## MgCoNi2C in P4/mmm, No. 123, applied [100]–[001] shear of +4.5%
PBE results
density of states at the Fermi level: 0.721 states/eV per atom

## La2NiZnS6 in R-3, No. 148, pressure: 1 GPa
r2SCAN results
density of states at the Fermi level: 0.340 states/eV per atom